Calculated properties

formula	space group	theory	c<sub>44</sub> [GPa]	VRH Poisson's ratio
ScAgAu	I4mm	PET-OMat-S (machine-learned potential)	52.25	0.315